hexagonal CuSc₃C₂ (#194) by r2SCAN → plasmonic quality −ε1/ε2 at 633 nm 0.13, sunlight absorbed by an opaque piece 43 %, daylight through a 10 nm film 20 %, width of hyperbolic range 0.00 eV, mean interband ε2 from 800 to 2500 nm 20